Calculated properties

crystal	symmetry	system	method	remark	result	expt.
TlVOBr3Cl	P1, triclinic	-	rVV10	-	K_0 21 GPa	-
Pb3Zn2S5	R-3m, rhombohedral	-	HSE06	doubtful: it includes the strain energy of another functional's geometry	ΔH_f -0.54 eV/atom	-
Fe3PtNi2	P3m1, trigonal	-	PET-OMat-S (machine-learned potential)	-	ΔH_f 0.01 eV/atom	-
W2ZnSi3	P4mm, tetragonal	-	LDA	-	ΔH_f -0.14 eV/atom	-
YHfPdCu	F-43m, cubic	-	r2SCAN	-	volume per atom 19.2 Å^3/atom	-
Fe2Al	I4/mcm, tetragonal	-	WC	-	calculated energy band gap 0.00 eV	-
NbGaF6	P312	-	r2SCAN	doubtful: it relaxed to a cell whose proportions differ from the given one's by over 8%; without LO-TO splitting	highest Γ-point phonon frequency 660 cm-1	-
Rb4PI	R-3m, rhombohedral	-	PBEsol	-	K_0 9 GPa	-
MgAuZn2	P4/mmm, tetragonal	-	vdW-DF-cx	-	volume per atom 15.9 Å^3/atom	-
CdSbO2F	P21/m, monoclinic	under biaxial strain of +1% in the (100) plane	HLE17	-	calculated E_g (direct) 3.173 eV	-
TaNb2Mo3	Cmmm, orthorhombic	-	r2SCAN	-	calculated energy band gap 0.00 eV	-
PtCu2In	I-4m2, tetragonal	-	PBEsol	-	lowest zone-center optical phonon frequency (negative if imaginary) 111.9 cm-1; phonon-limited basal-plane resistivity at room temperature 8.762 μΩ cm; phonon resistivity ρ_ph parallel to c at room temperature 5.171 μΩ cm; EPC constant λ 0.262; electron mean free path λ (300 K) 14.73 nm	-
beta-NaFeO2-type ZnGeN2	-	+1% [100] uniaxial strain	HSE06	-	calculated E_g (direct) 3.261 eV	unstrained ZnGeN2 (Pna21): band gap = 3.2 eV
BaSnTe2	R-3m, rhombohedral	-	PBEsol	-	K_0 38 GPa	-
BeCuGaS3	Cm, monoclinic	-	SevenNet-0+D3(BJ) (machine-learned potential)	-	VRH shear modulus G 35.11 GPa; Hill-averaged Young's modulus 91.85 GPa; isotropic Poisson ratio (VRH) 0.308; longitudinal sound speed in the polycrystalline material 5.672 km s⁻¹; aggregate shear-wave velocity V_S 2.987 km s⁻¹; Debye temperature from elastic constants 388.5 K	-
B20 CoSi	P213, cubic	+1.5% [111] uniaxial strain	HISS	-	volume per atom 10.2 Å^3/atom	-